DFT results

With CCSD(T) with measured sublimation enthalpies, we obtain for the reaction 1/2 [RhCl(PF3)2]2(g) + 1/2 Zn(C2H5)2(g) → Rh(s) + 1/2 ZnCl2(g) + 2 PF3(g) + 1/2 C2H4(g) + 1/2 C2H6(g) a reaction enthalpy ΔH at T = 298 K of 0.18 eV.

Calculations on the reaction 2 RuCp2(g) + 9 SiH2Cl2(g) → Ru2Si3(s) + 4 CpH(g) + 6 SiHCl3(g) + 4 H2(g) with ωB97M(2) with measured sublimation enthalpies and rev-vdW-DF2's formation energy of the solid (remark: the same calculation in ωB97M-V missed its lab check) yield a reaction enthalpy ΔH at T = 298 K of -2.08 eV.

With ωB97M(2) with measured sublimation enthalpies, we obtain for the reaction Ir(acac)3(g) + 5/8 chd(g) → Ir(s) + 9/8 C6H6(g) + 29/8 CH3CHO(g) + 19/8 CH2CO(g) (acac: acetylacetonate, chd: 1,3-cyclohexadiene) (remark: the same calculation in ωB97M-V missed its lab check) a reaction enthalpy ΔH at T = 298 K of 4.40 eV.

Calculations on the reaction Co(tmeda)Cl2(g) + 8/3 SiH4(g) → CoSi2(s) + tmeda(g) + 2/3 SiHCl3(g) + 5 H2(g) (tmeda: tetramethylethylenediamine) with ωB97M-V with measured sublimation enthalpies and rev-vdW-DF2's formation energy of the solid (remark: this method missed its lab check) yield a reaction enthalpy ΔH at T = 298 K of -2.02 eV.